Task: estimate the r2SCAN result for Mg15In (space group P-6m2).
Answer: absorption cross section per unit volume of a small sphere in water from 400 to 700 nm 4.5 μm²/μm³ and absorption cross section per unit volume of a small sphere in water from 700 to 1350 nm 1.1 μm²/μm³

Q: What does r2SCAN give for Sc2PtZn3 (space group Fmmm)?
A: The absorption cross section per unit volume of a small sphere in water from 400 to 700 nm is 22 μm²/μm³ and the absorption cross section per unit volume of a small sphere in water from 700 to 1350 nm is 5.5 μm²/μm³.

Task: estimate the r2SCAN result for Sc7Sn3C2 (space group Cmmm).
Answer: absorption cross section per unit volume of a small sphere in water from 400 to 700 nm 12 μm²/μm³ and absorption cross section per unit volume of a small sphere in water from 700 to 1350 nm 4.0 μm²/μm³

Q: What does r²SCAN+rVV10 give for SrCrC (space group P4/nmm)?
A: The absorption cross section per unit volume of a small sphere in water from 400 to 700 nm is 23 μm²/μm³ and the absorption cross section per unit volume of a small sphere in water from 700 to 1350 nm is 10 μm²/μm³.

Task: estimate the r2SCAN result for Ca3Ag2Au (space group Cmmm).
Answer: absorption cross section per unit volume of a small sphere in water from 400 to 700 nm 45 μm²/μm³ and absorption cross section per unit volume of a small sphere in water from 700 to 1350 nm 7.2 μm²/μm³

Task: estimate the r2SCAN result for Ra2CaOsO6 (space group Fm-3m).
Answer: absorption cross section per unit volume of a small sphere in water from 400 to 700 nm 4.8 μm²/μm³ and absorption cross section per unit volume of a small sphere in water from 700 to 1350 nm 4.2 μm²/μm³

Task: estimate the r2SCAN result for Sr2Rh2Cd (space group Immm).
Answer: absorption cross section per unit volume of a small sphere in water from 400 to 700 nm 18 μm²/μm³ and absorption cross section per unit volume of a small sphere in water from 700 to 1350 nm 6.7 μm²/μm³

Task: estimate the r2SCAN result for Ta2Ru5P (space group Pbam).
Answer: absorption cross section per unit volume of a small sphere in water from 400 to 700 nm 6.1 μm²/μm³ and absorption cross section per unit volume of a small sphere in water from 700 to 1350 nm 3.3 μm²/μm³

Q: What does r2SCAN give for LaYSi (space group I4/mmm)?
A: The absorption cross section per unit volume of a small sphere in water from 400 to 700 nm is 17 μm²/μm³ and the absorption cross section per unit volume of a small sphere in water from 700 to 1350 nm is 5.1 μm²/μm³.

Q: What does r2SCAN give for AuSb (space group Cm)?
A: The absorption cross section per unit volume of a small sphere in water from 400 to 700 nm is 6.5 μm²/μm³ and the absorption cross section per unit volume of a small sphere in water from 700 to 1350 nm is 1.6 μm²/μm³.

Task: estimate the r2SCAN result for ThRu2 (space group Fd-3m).
Answer: absorption cross section per unit volume of a small sphere in water from 400 to 700 nm 10 μm²/μm³ and absorption cross section per unit volume of a small sphere in water from 700 to 1350 nm 2.9 μm²/μm³

Task: estimate the r2SCAN result for Au3GaBi2 (space group Imm2).
Answer: absorption cross section per unit volume of a small sphere in water from 400 to 700 nm 9.8 μm²/μm³ and absorption cross section per unit volume of a small sphere in water from 700 to 1350 nm 2.6 μm²/μm³